DFT results

Compound, Symmetry, Theory, Result, measured
InCdPS, #160, r2SCAN+rVV10, mean coefficient of linear thermal expansion at 100 K 0.7 10⁻⁶/K; mean coefficient of linear thermal expansion at 200 K 3.4 10⁻⁶/K; mean coefficient of linear thermal expansion at 300 K 4.4 10⁻⁶/K; mean coefficient of linear thermal expansion at 400 K 4.8 10⁻⁶/K; mean coefficient of linear thermal expansion at 500 K 5.0 10⁻⁶/K; mean coefficient of linear thermal expansion at 700 K 5.2 10⁻⁶/K, -
AlIn3P4, #215, r2SCAN meta-GGA, mean coefficient of linear thermal expansion at 1000 K 5.6 10⁻⁶/K; mean coefficient of linear thermal expansion at 1300 K 5.6 10⁻⁶/K, -
CdMgGe2P4, #82, r2SCAN meta-GGA, mean coefficient of linear thermal expansion at 1000 K 6.4 10⁻⁶/K; mean coefficient of linear thermal expansion at 1300 K 6.5 10⁻⁶/K, -
Ga2Ca2O5, #46, r2SCAN meta-GGA, mean coefficient of linear thermal expansion at 100 K 4.8 10⁻⁶/K; mean coefficient of linear thermal expansion at 200 K 8.7 10⁻⁶/K; mean coefficient of linear thermal expansion at 300 K 10.5 10⁻⁶/K; mean coefficient of linear thermal expansion at 400 K 11.3 10⁻⁶/K; mean coefficient of linear thermal expansion at 500 K 11.8 10⁻⁶/K; mean coefficient of linear thermal expansion at 700 K 12.3 10⁻⁶/K, -
Ru3Co, #187, r2SCAN meta-GGA, mean coefficient of linear thermal expansion at 1000 K 9.4 10⁻⁶/K; mean coefficient of linear thermal expansion at 1300 K 9.6 10⁻⁶/K, -
BeCu2GeS4, #121, r2SCAN meta-GGA, mean coefficient of linear thermal expansion at 1000 K 11.4 10⁻⁶/K, -
Fe2MnSi, Fm-3m, r2SCAN meta-GGA, mean coefficient of linear thermal expansion at 100 K 3.9 10⁻⁶/K; mean coefficient of linear thermal expansion at 200 K 8.0 10⁻⁶/K; mean coefficient of linear thermal expansion at 300 K 9.5 10⁻⁶/K; mean coefficient of linear thermal expansion at 400 K 10.2 10⁻⁶/K; mean coefficient of linear thermal expansion at 500 K 10.5 10⁻⁶/K; mean coefficient of linear thermal expansion at 700 K 10.9 10⁻⁶/K, -
8H-zinc(II) sulfide, -, r2SCAN meta-GGA, mean coefficient of linear thermal expansion at 100 K 2.3 10⁻⁶/K; mean coefficient of linear thermal expansion at 200 K 5.9 10⁻⁶/K; mean coefficient of linear thermal expansion at 300 K 7.1 10⁻⁶/K; mean coefficient of linear thermal expansion at 400 K 7.6 10⁻⁶/K; mean coefficient of linear thermal expansion at 500 K 7.9 10⁻⁶/K; mean coefficient of linear thermal expansion at 700 K 8.1 10⁻⁶/K, "ZnS (zincblende, F-43m): linear thermal expansion coefficient = 6.5 10⁻⁶/K (298 K)"
Ru3Sn7, Im-3m, r2SCAN meta-GGA, mean coefficient of linear thermal expansion at 1000 K 10.5 10⁻⁶/K; mean coefficient of linear thermal expansion at 1300 K 10.5 10⁻⁶/K, -
Cr3Si-type trimolybdenum silicide, -, r2SCAN meta-GGA, mean coefficient of linear thermal expansion at 100 K 2.8 10⁻⁶/K; mean coefficient of linear thermal expansion at 200 K 5.0 10⁻⁶/K; mean coefficient of linear thermal expansion at 300 K 5.8 10⁻⁶/K; mean coefficient of linear thermal expansion at 400 K 6.1 10⁻⁶/K; mean coefficient of linear thermal expansion at 500 K 6.2 10⁻⁶/K; mean coefficient of linear thermal expansion at 700 K 6.4 10⁻⁶/K, "linear thermal expansion coefficient = 6.6 10⁻⁶/K (cubic, single crystal, 293 to 1073 K)"
AlIn7P8, #216, r2SCAN+rVV10, mean coefficient of linear thermal expansion at 100 K 0.8 10⁻⁶/K; mean coefficient of linear thermal expansion at 200 K 3.4 10⁻⁶/K; mean coefficient of linear thermal expansion at 300 K 4.4 10⁻⁶/K; mean coefficient of linear thermal expansion at 400 K 4.8 10⁻⁶/K; mean coefficient of linear thermal expansion at 500 K 5.0 10⁻⁶/K; mean coefficient of linear thermal expansion at 700 K 5.2 10⁻⁶/K, -
AlSrSi, #187, r2SCAN meta-GGA, mean coefficient of linear thermal expansion at 100 K 9.4 10⁻⁶/K; mean coefficient of linear thermal expansion at 200 K 12.7 10⁻⁶/K; mean coefficient of linear thermal expansion at 300 K 13.8 10⁻⁶/K; mean coefficient of linear thermal expansion at 400 K 14.3 10⁻⁶/K; mean coefficient of linear thermal expansion at 500 K 14.6 10⁻⁶/K, -
Cu3AsSe4, I-42m, r2SCAN meta-GGA, mean coefficient of linear thermal expansion at 1000 K 13.0 10⁻⁶/K; mean coefficient of linear thermal expansion at 1300 K 13.4 10⁻⁶/K, -
In8RhCe2, #123, r2SCAN meta-GGA, mean coefficient of linear thermal expansion at 1000 K 14.4 10⁻⁶/K, -
Al4ZnAs4Se, #160, r2SCAN meta-GGA, mean coefficient of linear thermal expansion at 1000 K 6.2 10⁻⁶/K; mean coefficient of linear thermal expansion at 1300 K 6.2 10⁻⁶/K, -
Bi2Al4O9, Pbam, r2SCAN meta-GGA, mean coefficient of linear thermal expansion at 100 K 1.0 10⁻⁶/K; mean coefficient of linear thermal expansion at 200 K 3.0 10⁻⁶/K; mean coefficient of linear thermal expansion at 300 K 4.5 10⁻⁶/K; mean coefficient of linear thermal expansion at 400 K 5.4 10⁻⁶/K; mean coefficient of linear thermal expansion at 500 K 5.9 10⁻⁶/K; mean coefficient of linear thermal expansion at 700 K 6.4 10⁻⁶/K, -
BGO, #220, r2SCAN meta-GGA, mean coefficient of linear thermal expansion at 100 K 4.3 10⁻⁶/K; mean coefficient of linear thermal expansion at 200 K 6.2 10⁻⁶/K; mean coefficient of linear thermal expansion at 300 K 7.1 10⁻⁶/K; mean coefficient of linear thermal expansion at 400 K 7.6 10⁻⁶/K; mean coefficient of linear thermal expansion at 500 K 7.9 10⁻⁶/K; mean coefficient of linear thermal expansion at 700 K 8.2 10⁻⁶/K, "linear thermal expansion coefficient = 7.15 10⁻⁶/K (eulytine, single crystal)"
Ti3GeO8, #21, r2SCAN meta-GGA, mean coefficient of linear thermal expansion at 1300 K 6.9 10⁻⁶/K, -
Sn7TiO16, #71, r2SCAN meta-GGA, mean coefficient of linear thermal expansion at 1000 K 5.7 10⁻⁶/K; mean coefficient of linear thermal expansion at 1300 K 5.8 10⁻⁶/K, -
Ti2GeSi3, Pmmn, r2SCAN meta-GGA, mean coefficient of linear thermal expansion at 1000 K 11.0 10⁻⁶/K; mean coefficient of linear thermal expansion at 1300 K 11.1 10⁻⁶/K, -
rhombohedral NiLaO3, -, r2SCAN+U, mean coefficient of linear thermal expansion at 100 K 4.9 10⁻⁶/K; mean coefficient of linear thermal expansion at 200 K 8.7 10⁻⁶/K; mean coefficient of linear thermal expansion at 300 K 10.4 10⁻⁶/K; mean coefficient of linear thermal expansion at 400 K 11.2 10⁻⁶/K; mean coefficient of linear thermal expansion at 500 K 11.6 10⁻⁶/K; mean coefficient of linear thermal expansion at 700 K 12.1 10⁻⁶/K, "linear thermal expansion coefficient = 12.3 10⁻⁶/K (298 to 1073 K, oxygen-nonstoichiometric (3-δ), may include chemical expansion)"
cubic lutetium(III) oxide, -, r2SCAN meta-GGA, mean coefficient of linear thermal expansion at 1000 K 7.7 10⁻⁶/K; mean coefficient of linear thermal expansion at 1300 K 7.7 10⁻⁶/K, -
Mn5Ge3, #193, r2SCAN meta-GGA, mean coefficient of linear thermal expansion at 100 K 11.8 10⁻⁶/K; mean coefficient of linear thermal expansion at 200 K 17.2 10⁻⁶/K; mean coefficient of linear thermal expansion at 300 K 18.7 10⁻⁶/K; mean coefficient of linear thermal expansion at 400 K 19.4 10⁻⁶/K; mean coefficient of linear thermal expansion at 500 K 19.7 10⁻⁶/K, -
Cu7Mn, #225, r2SCAN meta-GGA, mean coefficient of linear thermal expansion at 1000 K 16.4 10⁻⁶/K, -